Relaxed structures from a DFT study of As on N's site next to a vacancy of N in GaN (P63mc)

They can include metastable forms and reference structures, such as a clean host or a free molecule. Learned potentials proposed many of the starting structures, and made any amorphous part.

A periodic cell (AsGa78N76, charge +1), relaxed in HSE06:
155
Lattice="11.1438 -2.7574 5.1846 -1.592 -8.2721 10.3692 6.3679 -5.5148 -10.3692" pbc="T T T"
N 7.954 -6.439 -8.412
Ga 6.36 -7.356 -7.783
N 9.557 -7.352 -5.824
N 12.731 -7.362 -5.797
N 6.375 -7.339 -5.826
N 4.779 -4.598 -5.823
Ga 6.393 -9.162 -5.181
Ga 9.557 -9.189 -5.182
Ga 4.776 -6.437 -5.189
Ga 7.965 -6.441 -5.22
Ga 11.146 -6.435 -5.179
N 6.374 -9.178 -3.223
N 9.55 -9.191 -3.231
N 12.737 -9.202 -3.218
N 15.915 -9.193 -3.23
N 4.784 -6.43 -3.231
N 7.968 -6.442 -3.235
N 11.15 -6.445 -3.232
N 3.192 -3.68 -3.231
N 6.38 -3.67 -3.22
Ga 7.985 -4.596 -2.81
Ga 4.782 -10.09 -2.562
Ga 7.961 -10.109 -2.591
Ga 11.141 -10.109 -2.591
Ga 14.331 -10.123 -2.59
Ga 9.57 -7.363 -2.591
Ga 12.748 -7.363 -2.598
Ga 15.915 -7.356 -2.598
Ga 6.368 -7.347 -2.59
Ga 4.776 -4.598 -2.6
N 6.367 -12.871 -0.619
N 4.781 -10.087 -0.618
N 7.952 -10.103 -0.637
N 11.132 -10.082 -0.641
N 14.342 -10.13 -0.637
N 9.556 -7.358 -0.641
N 12.773 -7.391 -0.647
N 3.199 -7.345 -0.642
N 6.394 -7.312 -0.637
N 11.155 -4.696 -0.64
N 4.791 -4.591 -0.642
N 3.141 -1.845 -0.647
Ga 14.331 -11.966 0.005
Ga 4.765 -11.945 -0.02
Ga 7.945 -11.936 0.003
Ga 11.11 -11.899 -0.004
Ga 3.183 -9.179 0.01
Ga 6.376 -9.172 0.003
Ga 9.54 -9.188 0.001
Ga 12.754 -9.215 -0.006
Ga 11.192 -6.51 -0.003
Ga 4.782 -6.432 0.003
Ga 7.986 -6.397 0.001
Ga 14.333 -6.436 -0.004
Ga 3.162 -3.673 0.001
Ga 1.567 -0.921 0.008
Ga 9.441 -4.105 0.089
Ga 6.252 -3.593 0.067
N 9.536 -14.712 1.949
N 4.765 -11.952 1.937
N 11.142 -11.942 1.945
N 12.747 -9.198 1.946
N 11.16 -6.452 1.949
N 4.774 -6.429 1.947
N 14.33 -11.954 1.961
N 7.956 -11.947 1.957
N 3.173 -9.186 1.957
N 6.362 -9.187 1.952
N 9.553 -9.188 1.951
N 1.598 -6.434 1.951
N 7.956 -6.435 1.953
N 9.532 -3.751 2.012
N 3.185 -3.677 1.951
N 6.37 -3.675 1.97
Ga 6.354 -12.87 2.564
Ga 9.559 -12.869 2.571
Ga 12.731 -12.838 2.628
Ga 4.761 -10.115 2.564
Ga 7.959 -10.103 2.575
Ga 11.152 -10.108 2.577
Ga 14.334 -10.112 2.589
Ga 3.185 -7.352 2.592
Ga 12.746 -7.366 2.591
Ga 6.363 -7.348 2.578
Ga 9.559 -7.348 2.579
Ga 1.591 -4.599 2.594
Ga 4.76 -4.605 2.605
Ga 11.155 -4.621 2.616
Ga 3.174 -1.84 2.593
Ga 6.342 -1.828 2.64
Ga 7.941 -4.622 2.653
N 14.323 -15.629 4.52
N 6.357 -12.872 4.526
N 9.578 -12.882 4.516
N 1.575 -10.114 4.549
N 4.754 -10.118 4.516
N 7.963 -10.102 4.534
N 11.165 -10.117 4.523
N 3.218 -7.356 4.542
N 12.739 -7.36 4.544
N 6.376 -7.334 4.52
N 9.558 -7.334 4.522
N 1.604 -4.591 4.549
N 4.777 -4.593 4.549
N 12.739 -12.856 4.569
N 7.945 -4.603 4.582
N 11.135 -4.602 4.56
Ga 7.979 -11.973 5.074
Ga 4.769 -11.941 5.148
Ga 6.333 -9.172 5.105
Ga 9.589 -9.171 5.114
Ga 12.742 -14.705 5.178
Ga 11.144 -11.944 5.19
Ga 3.17 -9.192 5.175
Ga 12.745 -9.195 5.184
Ga 1.649 -6.433 5.188
Ga 4.791 -6.431 5.186
Ga 7.965 -6.445 5.195
Ga 11.146 -6.437 5.189
Ga 6.362 -3.682 5.209
Ga 9.545 -3.673 5.183
N 7.983 -11.997 7.022
N 6.318 -9.164 7.039
N 9.597 -9.169 7.048
N 12.737 -14.705 7.134
N 11.131 -11.947 7.146
N 3.173 -9.192 7.132
N 7.964 -6.451 7.148
N 1.597 -6.432 7.143
N 4.774 -6.43 7.137
N 11.147 -6.436 7.14
Ga 7.959 -10.097 7.441
Ga 9.555 -12.883 7.777
Ga 12.728 -12.868 7.778
Ga 1.581 -10.111 7.766
Ga 4.774 -10.086 7.762
Ga 11.145 -10.105 7.773
Ga 0.02 -7.363 7.807
Ga 3.186 -7.35 7.774
Ga 6.362 -7.356 7.77
Ga 9.56 -7.365 7.777
As 7.911 -10.231 9.708
N 4.676 -10.094 9.724
N 11.227 -10.113 9.73
N 3.166 -7.341 9.731
N 6.32 -7.289 9.727
N 9.589 -7.323 9.736
Ga 11.116 -11.953 10.372
Ga 3.095 -9.168 10.369
Ga 6.137 -9.051 10.475
Ga 9.757 -9.105 10.468
N 11.129 -11.95 12.326
N 6.317 -9.163 12.396
N 9.587 -9.173 12.394
Ga 7.952 -10.123 12.916

A periodic cell (AsGa78N76, charge +1), relaxed in HSE06:
155
Lattice="11.1438 -2.7574 5.1846 -1.592 -8.2721 10.3692 6.3679 -5.5148 -10.3692" pbc="T T T"
N 7.955 -6.43 -8.412
Ga 6.364 -7.347 -7.783
N 4.754 -4.604 -5.857
N 6.38 -7.331 -5.811
N 9.543 -7.34 -5.806
N 12.727 -7.345 -5.808
Ga 6.38 -9.174 -5.198
Ga 4.773 -6.425 -5.199
Ga 7.961 -6.411 -5.197
Ga 11.142 -6.421 -5.191
N 6.326 -3.673 -3.343
N 6.381 -9.183 -3.238
N 9.544 -9.19 -3.233
N 12.734 -9.19 -3.235
N 15.913 -9.2 -3.239
N 4.785 -6.424 -3.234
N 11.13 -6.424 -3.229
N 3.175 -3.676 -3.24
Ga 7.959 -4.691 -3.037
Ga 4.766 -10.118 -2.595
Ga 7.961 -10.122 -2.585
Ga 11.162 -10.13 -2.596
Ga 14.325 -10.117 -2.596
Ga 6.279 -7.401 -2.56
Ga 9.645 -7.41 -2.554
Ga 12.746 -7.356 -2.59
Ga 15.903 -7.361 -2.619
Ga 4.772 -4.577 -2.599
As 7.963 -4.643 -0.756
N 6.359 -12.869 -0.638
N 4.752 -10.139 -0.649
N 7.958 -10.121 -0.638
N 11.172 -10.141 -0.649
N 14.334 -10.109 -0.64
N 3.183 -7.351 -0.642
N 6.326 -7.436 -0.642
N 9.591 -7.442 -0.637
N 12.731 -7.355 -0.641
N 4.677 -4.589 -0.644
N 11.244 -4.59 -0.644
N 3.168 -1.833 -0.636
Ga 4.76 -11.966 -0.001
Ga 7.95 -11.955 -0.003
Ga 11.16 -11.971 -0.01
Ga 14.329 -11.947 -0.006
Ga 6.337 -9.262 0.002
Ga 9.586 -9.27 0.006
Ga 12.743 -9.193 -0.004
Ga 4.764 -6.423 0.01
Ga 11.151 -6.424 0.01
Ga 14.324 -6.431 -0.009
Ga 3.113 -3.669 0.006
Ga 1.581 -0.917 0.001
Ga 7.959 -6.719 0.12
Ga 6.141 -3.557 0.08
N 11.153 -11.953 1.941
N 14.333 -11.944 1.95
N 3.181 -9.185 1.94
N 6.362 -9.198 1.942
N 9.566 -9.202 1.949
N 12.739 -9.19 1.949
N 9.542 -14.705 1.953
N 4.765 -11.95 1.951
N 7.96 -11.946 1.95
N 7.958 -6.497 2.028
N 1.592 -6.429 1.952
N 4.777 -6.432 1.959
N 11.137 -6.434 1.956
N 3.169 -3.671 1.964
N 6.329 -3.659 2.005
N 9.588 -3.66 2.003
Ga 6.365 -12.863 2.568
Ga 9.561 -12.866 2.57
Ga 12.739 -12.871 2.584
Ga 4.767 -10.105 2.572
Ga 7.962 -10.101 2.574
Ga 11.153 -10.121 2.593
Ga 14.315 -10.111 2.595
Ga 3.179 -7.352 2.589
Ga 6.343 -7.374 2.63
Ga 9.574 -7.376 2.631
Ga 12.732 -7.352 2.59
Ga 1.582 -4.596 2.597
Ga 4.752 -4.6 2.62
Ga 7.958 -4.603 2.556
Ga 11.166 -4.602 2.618
Ga 3.176 -1.832 2.591
Ga 6.362 -1.819 2.614
N 9.574 -12.872 4.515
N 12.737 -12.868 4.536
N 6.37 -12.841 4.533
N 1.633 -10.112 4.537
N 4.783 -10.085 4.514
N 7.968 -10.081 4.516
N 11.145 -10.113 4.542
N 12.696 -7.357 4.543
N 3.186 -7.346 4.543
N 7.951 -4.601 4.524
N 14.314 -15.629 4.558
N 6.355 -7.359 4.569
N 9.55 -7.356 4.569
N 1.595 -4.587 4.551
N 4.766 -4.595 4.566
N 11.142 -4.6 4.562
Ga 4.73 -11.917 5.096
Ga 8.006 -11.914 5.098
Ga 12.729 -14.699 5.184
Ga 11.153 -11.948 5.178
Ga 14.32 -11.948 5.176
Ga 3.202 -9.182 5.181
Ga 6.373 -9.198 5.186
Ga 9.559 -9.191 5.191
Ga 12.73 -9.191 5.183
Ga 1.603 -6.426 5.183
Ga 4.77 -6.436 5.195
Ga 7.951 -6.434 5.179
Ga 11.128 -6.433 5.201
Ga 3.18 -3.673 5.18
Ga 6.369 -3.677 5.175
Ga 9.539 -3.687 5.172
N 8 -11.946 7.027
N 12.724 -14.699 7.132
N 11.15 -11.947 7.13
N 3.19 -9.196 7.134
N 6.371 -9.212 7.14
N 9.552 -9.197 7.14
N 1.595 -6.431 7.137
N 4.776 -6.444 7.143
N 7.953 -6.438 7.136
N 11.139 -6.429 7.152
Ga 12.74 -12.863 7.771
Ga 9.556 -12.848 7.772
Ga 1.599 -10.111 7.777
Ga 4.78 -10.13 7.768
Ga 7.961 -10.132 7.769
Ga 11.147 -10.11 7.774
Ga 0.004 -7.354 7.777
Ga 3.184 -7.36 7.776
Ga 6.371 -7.37 7.775
Ga 9.546 -7.354 7.773
N 11.163 -10.1 9.73
N 4.73 -10.049 9.725
N 8.014 -10.048 9.726
N 6.381 -7.368 9.728
N 3.174 -7.332 9.727
N 9.57 -7.318 9.728
Ga 11.216 -11.939 10.371
Ga 8.191 -11.828 10.449
Ga 3.15 -9.152 10.367
Ga 6.373 -9.207 10.367
Ga 9.591 -9.143 10.364
N 11.155 -11.947 12.325
N 6.368 -9.198 12.324
N 9.561 -9.185 12.32
Ga 7.963 -10.094 12.983
